Calculated properties

EV93 gives the S_Cl defect in orthorhombic NbCl2BrI (Immm) (1 in every 12 substituted) a total spin moment m_s of the cell of 1 μ_B and a largest on-site spin moment of 0.562 μ_B.

MACE-MPA-0 (machine-learned potential) gives a neutral Y vacancy (next to 3 Te) in Y7Au2Te2 (Imm2) (33-atom cell, from the pure elements) an E_form of 1.63 eV.

PBEsol gives tetragonal In2Al3LiS4Se4 (P-4) an E_form of -0.83 eV atom⁻¹.

r²SCAN gives the (110) surface plane of tetragonal Rh2TaMg (P4/mmm) (d_slab = 8.6 Å) (remark: doubtful: it includes the strain energy of another functional's geometry) a specific surface energy of 1.86 J/m².

r²SCAN+D3(BJ) gives the Pt_Ge defect in orthorhombic copper germanate (Pmma) (1 in every 8 substituted) (remark: not the ground state; doubtful) a substitutional energy of 6.81 eV.

HSE06 gives a neutral Cu vacancy in Ru2NiCu (P2/m) (32-atom cell) an electronic density of states near the Fermi level (within about 0.4 eV) of 0.871 states/eV per atom.

GW (G0W0@r²SCAN) gives the Cl_S defect (site 2 of 3) in hexagonal SnAgLa3S7 (P6_3) (1 in every 14 substituted) (remark: doubtful) a computed largest E_g near the Fermi energy of 1.233 eV.

HSE06 predicts that tetragonal Al2AgNi (P4/mmm) (remark: doubtful: it includes the strain energy of another functional's geometry) has an E_form of -0.39 eV atom⁻¹.

SG4 predicts that Sr2Ga3 (Cmcm) has an E_form of -0.45 eV atom⁻¹.

MACE-MPA-0+D3(BJ) (machine-learned potential) gives the (101) surface plane of tetragonal lanthanum tantalate (I4_1/a) (d_slab = 9.7 Å) a specific surface energy of 1.28 J/m².

WC gives the (100) surface plane of tetragonal Cu2CaAs2 (P4/nmm) (d_slab = 4.1 Å) (remark: doubtful: it includes the strain energy of another functional's geometry) a specific surface energy of 0.91 J/m².

HSE06 predicts that a neutral C interstitial in Ge7Si5C2 (R3m) (42-atom cell, from the pure elements) (remark: doubtful: it includes the strain energy of another functional's geometry) has an E_form of 2.30 eV.